DFT results

| formula | symmetry | case | theory | remark | result |
|---|---|---|---|---|---|
| TiAu2 | No. 139 | substitutional Zr on the Ti site (ZrTi), 1 in 9 | r2SCAN | - | density of states within about 0.4 eV of the Fermi level 0.480 states/eV per atom; spin polarisation near the Fermi level 41.58 %; net spin moment of the cell 4.438 μB; largest spin moment on one atom 0.523 μB |
| Zr6CN5 | No. 164 | neutral interstitial C (C_i), 36-atom cell | PBEsol | - | density of states within about 0.4 eV of the Fermi level 0.293 states/eV per atom |
| Zr2FeB2 | No. 127 | substitutional C on the B site (CB), 25% C | PBE+D2 | - | density of states within about 0.4 eV of the Fermi level 0.496 states/eV per atom; spin polarisation near the Fermi level 30.90 %; net spin moment of the cell 1.196 μB; largest spin moment on one atom 0.848 μB |
| LaAg2 | No. 74 | substitutional Cd on the Ag site (CdAg), 1 in 16 | PBEsol | - | density of states within about 0.4 eV of the Fermi level 0.785 states/eV per atom |
| TaMoC2 | P-6m2 | Nb substituting for Ta, 25% Nb | MS2 | - | density of states within about 0.4 eV of the Fermi level 0.518 states/eV per atom |
| AgPdAl2 | Fm-3m | neutral Ag vacancy, 32-atom cell | PBE | - | density of states within about 0.4 eV of the Fermi level 0.225 states/eV per atom |
| TaWMo2Si8 | No. 47 | - | r2SCAN | - | density of states within about 0.4 eV of the Fermi level 0.203 states/eV per atom |
| MoSi3C4 | No. 156 | neutral vacant Si site (VSi) (site 1 of 3), 32-atom cell | PBEsol | doubtful: the average over energy may be far from the value at the Fermi level itself, and can even change the other way | density of states within about 0.4 eV of the Fermi level 0.282 states/eV per atom |
| LiPt3CdZn3 | P-4m2 | - | PBEsol | - | density of states within about 0.4 eV of the Fermi level 0.329 states/eV per atom |
| WMoC2 | No. 25 | substitutional P on the C site (PC) (next to 4 Mo and 2 W), 6.25% P | PBEsol | - | density of states within about 0.4 eV of the Fermi level 0.178 states/eV per atom |
| ScZr3Si4 | No. 44 | - | PBE | - | density of states within about 0.4 eV of the Fermi level 0.398 states/eV per atom |
| BaCaSb4 | No. 6 | neutral Ca on the Sb site (CaSb) (site 1 of 4), 24-atom cell | PBEsol | - | density of states within about 0.4 eV of the Fermi level 0.337 states/eV per atom |
| Na2H | No. 164 | neutral vacant H site (VH), 27-atom cell | optB88-vdW | - | density of states within about 0.4 eV of the Fermi level 0.193 states/eV per atom |
| BaCuO3 | P63/mmc | - | AM05 | - | density of states within about 0.4 eV of the Fermi level 0.773 states/eV per atom; largest spin moment on one atom 0.000 μB |
| WVS2Se2 | No. 156 | - | rev-vdW-DF2 | - | density of states within about 0.4 eV of the Fermi level 0.323 states/eV per atom; spin polarisation near the Fermi level -18.35 %; largest spin moment on one atom 0.711 μB |
| Nb3Mo3Al2C4 | No. 164 | substitutional Ti on the Mo site (TiMo) (6-fold site), 16.7% Ti | LDA | - | density of states within about 0.4 eV of the Fermi level 0.439 states/eV per atom |
| LiZrNbCu | No. 25 | neutral Nb on the Li site (NbLi) (next to 2 Cu, 2 Li, 6 Nb and 1 Zr), 32-atom cell | PBE | - | density of states within about 0.4 eV of the Fermi level 0.858 states/eV per atom |
| Ir2PtNiSi4 | No. 6 | neutral vacant Ir site (VIr) (site 2 of 2), 32-atom cell | PBE | - | density of states within about 0.4 eV of the Fermi level 0.261 states/eV per atom |
| WMoN2 | No. 156 | under -1.6% of biaxial strain in the (0001) plane | PBE | - | density of states within about 0.4 eV of the Fermi level 0.380 states/eV per atom |
| pyrite-type PtSb2 | - | neutral Sb on the Pt site (SbPt), 24-atom cell | r2SCAN+rVV10 | - | density of states within about 0.4 eV of the Fermi level 0.243 states/eV per atom |
| Pt4S3Se5 | No. 156 | substitutional Cl on the S site (ClS) (site 1 of 3), 1 in 9 | r2SCAN | - | density of states within about 0.4 eV of the Fermi level 0.240 states/eV per atom |
| NiCuAl2 | No. 123 | substitutional Au on the Cu site (AuCu), 25% Au | WC | doubtful: the average over energy may be far from the value at the Fermi level itself, and can even change the other way | density of states within about 0.4 eV of the Fermi level 0.253 states/eV per atom |
| MnCoSn2 | Fm-3m | Pb substituting for Sn, 25% Pb | LDA (VWN) | not the ground state | density of states within about 0.4 eV of the Fermi level 1.068 states/eV per atom; spin polarisation near the Fermi level -48.98 %; net spin moment of the cell 6.69 μB; largest spin moment on one atom 2.911 μB |
| NiAl | No. 166 | substitutional Au on the Ni site (AuNi), under +1.6% of biaxial strain in the (0001) plane ({111} on the underlying cubic axes), 1 in 16 | PBE | - | density of states within about 0.4 eV of the Fermi level 0.490 states/eV per atom |
| MoNbS4 | No. 187 | neutral Nb on the Mo site (NbMo), under -1.2% of biaxial strain in the (0001) plane, 24-atom cell | PBE+D3(BJ) | doubtful | density of states within about 0.4 eV of the Fermi level 0.493 states/eV per atom |
| diamond-cubic Ge | No. 227 | N on a lattice site (NGe), 1 in 32 | GFN1-xTB (tight binding) | - | density of states within about 0.4 eV of the Fermi level 0.128 states/eV per atom |
| MoN | No. 194 | - | PBE | - | density of states within about 0.4 eV of the Fermi level 0.424 states/eV per atom |
| NbW2MoSe8 | No. 25 | substitutional Sb on the Se site (SbSe) (next to 2 Nb and 1 W), 12.5% Sb | r2SCAN+rVV10 | doubtful: the average over energy may be far from the value at the Fermi level itself, and can even change the other way | density of states within about 0.4 eV of the Fermi level 0.243 states/eV per atom |
| Ti3AlC | Pm-3m | neutral O interstitial, 40-atom cell | LDA | - | density of states within about 0.4 eV of the Fermi level 0.652 states/eV per atom |
| cubic Laves phase HfFe2 | - | - | PBE | - | density of states within about 0.4 eV of the Fermi level 0.748 states/eV per atom; spin polarisation near the Fermi level -7.44 %; largest spin moment on one atom 1.978 μB |
| L12 Cu3Au | Pm-3m | neutral Au-on-Cu antisite, 32-atom cell | r2SCAN | - | density of states within about 0.4 eV of the Fermi level 0.279 states/eV per atom |
| Heusler NbNi2Al | - | substitutional Zr on the Nb site (ZrNb), 1 in 8 | PBEsol | - | density of states within about 0.4 eV of the Fermi level 0.699 states/eV per atom |